DFT results

Compound; System; Functional; Remark; Result
amorphous Ga2O3; "O atom (bonded to 3 Ga; 1.57 Å from the defect) at interstitial H (charge +1; as a hydroxyl; nearest metals Ga at 2.4 Å, Ga at 2.5 Å, Ga at 2.6 Å, Ga at 2.6 Å and Ga at 2.7 Å)"; r2SCAN; "such values missed their lab check; a learned potential made the glass"; "¹⁷O C_Q 4.54 MHz; η (EFG) 0.49"
reduced-density amorphous InGaZnO4 (ρ = 4.75 g cm⁻³); O atom (bonded to 3 In at 2.09 to 2.14 Å), pristine, quenched model 8; r2SCAN; "such values missed their lab check; a learned potential made the glass"; "¹⁷O C_Q 5.52 MHz; η (EFG) 0.49"
non-crystalline In–Ga–Zn oxide with [In]:[Ga]:[Zn] = 2:1:1; O atom (bonded to 2 In, 1 Ga and 1 Zn at 1.91 to 2.17 Å), pristine, quenched model 2; r2SCAN; "such values missed their lab check; a learned potential made the glass"; "¹⁷O C_Q -3.15 MHz; η (EFG) 0.40"
amorphous InZnO_x (In/Zn = 1/1); "O atom (bonded to 3 In and 1 Zn; 3.03 Å from the defect) at an O vacancy holding one H (charge +1; as H on metal; the missing O was bonded to 1 In and 3 Zn; nearest metals Zn at 1.9 Å, Zn at 2.0 Å, Zn at 2.1 Å, Zn at 2.7 Å and In at 3.0 Å)"; r2SCAN; "such values missed their lab check; a learned potential made the glass; includes a lasting rearrangement of the glass"; "¹⁷O C_Q 2.91 MHz; η (EFG) 0.70"
amorphous In-Ga-Zn oxide (In:Ga:Zn = 2:1:2); "O atom (bonded to 2 In and 1 Zn; 2.79 Å from the defect) at an O vacancy holding one H (charge -1; as H on metal; the missing O was bonded to 1 In, 1 Ga and 1 Zn; nearest metals Ga at 1.9 Å, Zn at 1.9 Å, In at 2.2 Å, In at 3.5 Å and Ga at 3.5 Å)"; r2SCAN; "such values missed their lab check; a learned potential made the glass; it may ionize in a larger cell; metals trap two of the electrons, and in HSE06 such forms are almost never as stable as charge +1"; "¹⁷O C_Q 4.88 MHz; η (EFG) 0.44"
non-crystalline In–Ga–Zn oxide with [In]:[Ga]:[Zn] = 1:3:6; "O atom (bonded to 1 In, 1 Ga and 2 Zn; 3.46 Å from the defect) at an O vacancy (charge 0; the missing O was bonded to 2 Ga and 1 Zn; nearest metals Ga at 1.3 Å, Ga at 1.7 Å, Zn at 2.3 Å, Ga at 3.1 Å and Zn at 3.1 Å)"; r2SCAN; "such values missed their lab check; a learned potential made the glass"; "¹⁷O C_Q -2.46 MHz; η (EFG) 0.80"
amorphous InGaO_x (In/Ga = 1/2); "O atom (bonded to 1 In and 2 Ga; 3.15 Å from the defect) at an O vacancy holding two H (charge 0; as two H on metals; the missing O was bonded to 1 In and 2 Ga; nearest metals Ga at 1.9 Å, In at 2.4 Å, In at 3.1 Å, Ga at 3.3 Å and Ga at 3.4 Å)"; r2SCAN; "such values missed their lab check; a learned potential made the glass; includes a lasting rearrangement of the glass"; "¹⁷O C_Q -4.49 MHz; η (EFG) 0.64"
amorphous In-Ga-Zn oxide (In:Ga:Zn = 4:2:3); "O atom (bonded to 1 In, 1 Ga and 1 Zn; 3.89 Å from the defect) at interstitial H (charge -1; as a hydroxyl; nearest metals Ga at 2.4 Å, Zn at 2.5 Å, Ga at 2.8 Å, Ga at 2.9 Å and In at 3.0 Å)"; LAK on r2SCAN geometries; "such values missed their lab check; a learned potential made the glass; it may ionize in a larger cell; metals trap two of the electrons, and in HSE06 such forms are almost never as stable as charge +1; includes a lasting rearrangement of the glass"; ¹⁷O C_Q 6.44 MHz
non-crystalline In–Ga–Zn oxide with [In]:[Ga]:[Zn] = 5:1:3; "O atom (bonded to 2 In and 2 Zn; 3.63 Å from the defect) at interstitial H (charge -1; as H on metal; nearest metals In at 1.8 Å, In at 2.1 Å, Zn at 2.3 Å, In at 3.2 Å and In at 3.3 Å)"; r2SCAN; "such values missed their lab check; a learned potential made the glass; usually not the lowest form at this charge; includes a lasting rearrangement of the glass; the sign means little, as η is near 1"; "¹⁷O C_Q -2.43 MHz; η (EFG) 0.97"
non-crystalline In–Ga–Zn oxide with [In]:[Ga]:[Zn] = 2:3:1; "O atom (neighbours Ga at 1.83 Å (which has 5 O), Ga at 1.93 Å (5 O), In at 2.15 Å (5 O); 1.93 Å from the defect) at an O vacancy holding one H (charge -1; as H on metal; the missing O was bonded to 1 In and 2 Ga; nearest metals Ga at 1.6 Å, Ga at 2.2 Å, In at 2.5 Å, Ga at 2.7 Å and Ga at 3.5 Å)"; LAK on r2SCAN geometries; "such values missed their lab check; a learned potential made the glass; it may ionize in a larger cell; metals trap two of the electrons, and in HSE06 such forms are almost never as stable as charge +1"; "¹⁷O C_Q 4.90 MHz; η (EFG) 0.59"
amorphous InGaO_x (In/Ga = 3/1); "O atom (neighbours In at 2.02 Å (which has 6 O), In at 2.04 Å (5 O), In at 2.06 Å (4 O); 2.4 Å from the defect) at interstitial H (charge -1; as H on metal; nearest metals In at 1.9 Å, In at 2.0 Å, In at 3.2 Å, In at 3.4 Å and In at 3.5 Å)"; HSE06 on r2SCAN geometries; "such values missed their lab check; a learned potential made the glass; usually not the lowest form at this charge"; "¹⁷O C_Q 5.85 MHz; η (EFG) 0.39"
amorphous InZnO_x (In/Zn = 2/1); "O atom (neighbours In at 2.12 Å (which has 5 O), In at 2.18 Å (6 O), In at 2.22 Å (5 O), In at 2.23 Å (6 O); 2.38 Å from the defect) at an O vacancy (charge +2; the missing O was bonded to 3 In and 1 Zn; nearest metals Zn at 1.9 Å, In at 2.1 Å, In at 2.4 Å, In at 2.9 Å and In at 3.3 Å)"; LAK on r2SCAN geometries; "such values missed their lab check; a learned potential made the glass; includes a lasting rearrangement of the glass"; "¹⁷O C_Q -1.59 MHz; η (EFG) 0.56"
non-crystalline In–Ga–Zn oxide with [In]:[Ga]:[Zn] = 1:2:1; "O atom (bonded to 2 In, 1 Ga and 1 Zn; 3.56 Å from the defect) at interstitial H (charge -1; as H on metal; nearest metals Zn at 1.5 Å, Ga at 2.1 Å, In at 3.3 Å, Zn at 3.4 Å and Ga at 3.5 Å)"; r2SCAN; "such values missed their lab check; a learned potential made the glass; usually not the lowest form at this charge; includes a lasting rearrangement of the glass; the sign means little, as η is near 1"; "¹⁷O C_Q 3.13 MHz; η (EFG) 0.96"
non-crystalline In–Ga–Zn oxide with [In]:[Ga]:[Zn] = 3:1:2; O atom (bonded to 3 In and 1 Zn at 2.00 to 2.24 Å), pristine, quenched model 4; r2SCAN; "such values missed their lab check; a learned potential made the glass; the sign means little, as η is near 1"; "¹⁷O C_Q -2.63 MHz; η (EFG) 0.98"
non-crystalline In–Ga–Zn oxide with [In]:[Ga]:[Zn] = 1:4:1; "O atom (bonded to 2 Ga and 1 Zn; 3.52 Å from the defect) at interstitial H (charge +1; as a hydroxyl; nearest metals Ga at 2.5 Å, Ga at 2.5 Å, Ga at 2.7 Å, Ga at 2.7 Å and Ga at 2.8 Å)"; LAK on r2SCAN geometries; "such values missed their lab check; a learned potential made the glass"; ¹⁷O C_Q 5.31 MHz
amorphous GaZnO_x (Ga/Zn = 1/5); "O atom (bonded to 2 Ga and 1 Zn; 2.74 Å from the defect) at interstitial H (charge +1; as a hydroxyl; nearest metals Zn at 2.4 Å, Zn at 2.5 Å, Zn at 2.5 Å, Zn at 2.6 Å and Zn at 2.6 Å)"; r2SCAN; "such values missed their lab check; a learned potential made the glass"; "¹⁷O C_Q 5.09 MHz; η (EFG) 0.59"
amorphous GaZnO_x (Ga/Zn = 1/2); "O atom (bonded to 1 Ga and 2 Zn; 1.70 Å from the defect) at interstitial H (charge +1; as a hydroxyl; nearest metals Ga at 2.4 Å, Zn at 2.5 Å, Zn at 2.5 Å, Zn at 2.6 Å and Zn at 2.8 Å)"; LAK on r2SCAN geometries; "such values missed their lab check; a learned potential made the glass; includes a lasting rearrangement of the glass"; ¹⁷O C_Q 3.52 MHz
non-crystalline In–Ga–Zn oxide with [In]:[Ga]:[Zn] = 1:1:4; "O atom (bonded to 2 In and 2 Zn; 3.08 Å from the defect) at interstitial H (charge -1; as H on metal; nearest metals Zn at 1.6 Å, Zn at 2.0 Å, Zn at 2.5 Å, Zn at 2.7 Å and Zn at 3.1 Å)"; LAK on r2SCAN geometries; "such values missed their lab check; a learned potential made the glass; usually not the lowest form at this charge"; ¹⁷O C_Q -3.26 MHz
non-crystalline In–Ga–Zn oxide with [In]:[Ga]:[Zn] = 4:1:1; "O atom (bonded to 4 In; 1.79 Å from the defect) at an O vacancy (charge +2; the missing O was bonded to 2 In and 2 Zn; nearest metals In at 2.0 Å, Zn at 2.4 Å, In at 2.7 Å, Zn at 2.8 Å and In at 3.4 Å)"; HSE06 on r2SCAN geometries; "such values missed their lab check; a learned potential made the glass; includes a lasting rearrangement of the glass"; ¹⁷O C_Q 4.06 MHz
non-crystalline In–Ga–Zn oxide with [In]:[Ga]:[Zn] = 10:1:1; O atom (bonded to 3 In at 2.04 to 2.09 Å), pristine, quenched model 4; LAK on r2SCAN geometries; "such values missed their lab check; a learned potential made the glass; the sign means little, as η is near 1"; ¹⁷O C_Q -1.90 MHz
amorphous In-Ga oxide (In:Ga = 1:1); "O atom (bonded to 3 In and 1 Ga; to 2 In and 1 Ga without the defect; 3.04 Å from the defect) at an O vacancy holding one H (charge +1; as H on metal; the missing O was bonded to 4 In; nearest metals In at 2.2 Å, In at 2.3 Å, In at 2.4 Å, In at 2.5 Å and In at 3.7 Å)"; r2SCAN; "such values missed their lab check; a learned potential made the glass"; "¹⁷O C_Q -3.04 MHz; η (EFG) 0.20"
non-crystalline In–Ga–Zn oxide with [In]:[Ga]:[Zn] = 2:1:3; "O atom (bonded to 1 In, 1 Ga and 1 Zn; 3.78 Å from the defect) at an O vacancy holding one H (charge -1; as H on metal; the missing O was bonded to 2 In, 1 Ga and 1 Zn; nearest metals In at 2.1 Å, Zn at 2.1 Å, Ga at 2.1 Å, In at 2.2 Å and Zn at 3.3 Å)"; LAK on r2SCAN geometries; "such values missed their lab check; a learned potential made the glass; metals trap two of the electrons, and in HSE06 such forms are almost never as stable as charge +1; includes a lasting rearrangement of the glass"; ¹⁷O C_Q 4.77 MHz
amorphous InZnO_x (In/Zn = 1/5); "O atom (bonded to 4 Zn; 3.84 Å from the defect) at interstitial H (charge -1; as H on metal; nearest metals Zn at 1.6 Å, Zn at 1.9 Å, Zn at 2.4 Å, Zn at 2.4 Å and Zn at 2.9 Å)"; r2SCAN; "such values missed their lab check; a learned potential made the glass; usually not the lowest form at this charge; the sign means little, as η is near 1"; "¹⁷O C_Q -2.15 MHz; η (EFG) 0.98"
amorphous In-Ga-Zn oxide (In:Ga:Zn = 3:1:1); "O atom (bonded to 2 In and 1 Ga; 3.20 Å from the defect) at interstitial H (charge -1; as a hydroxyl; nearest metals In at 2.7 Å, In at 2.8 Å, In at 2.9 Å, Ga at 2.9 Å and Zn at 3.1 Å)"; HSE06 on r2SCAN geometries; "such values missed their lab check; a learned potential made the glass; it may ionize in a larger cell; metals trap two of the electrons, and in HSE06 such forms are almost never as stable as charge +1; includes a lasting rearrangement of the glass"; ¹⁷O C_Q 3.91 MHz